{"compound": "LaNbO4", "space_group": "Pmn2_1", "method": "DFT (PBEsol)", "remark": "doubtful", "conduction-band effective mass [m_e]": 3.85}